Compound, Space group, Method, Result
monoclinic Ca4GeI4, C2/m, r2SCAN+rVV10, enthalpy of formation -1.5 eV/atom
KLaMnTe3, Cmcm, r2SCAN+rVV10, absolute local spin moment on Mn including SOC 4.28 μB
tetragonal PbGaF5, I4/m, DFT-r2SCAN, mean net atomic charge of Pb from Bader analysis 1.67 e; mean net atomic charge of Ga from Bader analysis 2.21 e; mean net atomic charge of F from Bader analysis -0.78 e
orthorhombic MnTa2NbS8, Pmm2, r2SCAN+rVV10, atomic volume 19 Å^3/atom
monoclinic Ba4GeSeBr2, P2/m, r2SCAN+rVV10, enthalpy of formation -1.8 eV/atom
TlTcF6, R-3m, r2SCAN shifted to the HSE06 gap, real part of the refractive index at 589 nm with the electric field perpendicular to c 1.87; c-axis refractive index at 589 nm 1.73
tetragonal Ti5PdPt4, P4/mmm, DFT-r2SCAN, plasma energy 4.85 eV; √⟨v_F²⟩ 4.75 ×10⁵ m/s; figure of merit ρ0λ 10.5 ×10⁻¹⁶ Ω m²; min. plasma freq. 4.73 eV; maximum plasma frequency 5.09 eV; figure of merit ρλ along the optimal transport axis 10.4 ×10⁻¹⁶ Ω m²
tetragonal Y2Pt3GeSi4, P-4m2, DFT-r2SCAN, imaginary part of the dielectric constant due to interband transitions at 0.5 eV 63; imaginary part of the dielectric constant due to interband transitions at 0.75 eV 41; imaginary part of the dielectric constant due to interband transitions at 1 eV 26; imaginary part of the dielectric constant due to interband transitions at 1.25 eV 22; imaginary part of the dielectric constant due to interband transitions at 1.5 eV 20; imaginary part of the dielectric constant due to interband transitions at 2 eV 20